Computed values

r2SCAN gives ThNi2H2 (space group P6/mmm) an electrical resistivity along the a axis at room temperature of 22 μΩ-cm and an electrical resistivity along the c axis at room temperature of 12 μΩ-cm.
In the lab, WB (Cmcm) shows a resistivity of 86 μΩ cm (β) and a resistivity of 25 μΩ cm (β, orthorhombic Bf CrB-type). r2SCAN gives beta-tungsten monoboride an electrical resistivity along the a axis at room temperature of 16 μΩ-cm, a ρb(300 K) of 12 μΩ-cm and an electrical resistivity along the c axis at room temperature of 11 μΩ-cm.
PBEsol+SOC gives SrZnSn (space group P6_3/mmc) an electrical resistivity along the a axis at room temperature of 54 μΩ-cm and an electrical resistivity along the c axis at room temperature of 250 μΩ-cm.
r2SCAN gives TiNbC2 (space group P4/mmm) an electrical resistivity along the a axis at room temperature of 18 μΩ-cm and an electrical resistivity along the c axis at room temperature of 16 μΩ-cm.